Calculated properties

- Na3La8CuNb4O24 (No. 2): DFT (r2SCAN) total magnetic moment per atom 0.00 μB/atom
- CrPaO5 (No. 57): DFT (r2SCAN) mass loss as O2 in the first decomposition step 1.5 %
- GaAlSb2 (No. 115): DFT (r2SCAN) calculated bandgap 0.74 eV
- MgRu2S3 (No. 139): DFT (r2SCAN) mean atomic volume 19.4 A^3/atom
- Hf5Pb2B8(001) surface (No. 12): DFT (r2SCAN) γ_surf 0.12 J/m2
- Pa2U2Hf5P10(001) surface (No. 2): DFT (r2SCAN) work function φ 3.86 eV
- MgZn2CrN4 (No. 121): DFT (r2SCAN) formation energy from the elements -0.47 eV atom⁻¹
- Sc2B3C (No. 63): DFT (r2SCAN) mean atomic volume 10.4 A^3/atom
- Mg5InAl9Te20 (No. 82): r2SCAN+rVV10 crystal density 4.43 g/cc, energy above the lowest-energy combination of other phases 0 meV atom⁻¹, cohesive energy of the solid 3.41 eV atom⁻¹
- Mg8TcSn7Sb16(111) surface (No. 81): r2SCAN+rVV10 (remark: may be polar) γ_surf 0.61 J/m2
- LaPd6ThS8 (No. 200): DFT (r2SCAN) formation energy from the elements -1.13 eV atom⁻¹
- Sc2AsP(20-21) surface (No. 194): DFT (r2SCAN) γ_surf 1.25 J/m2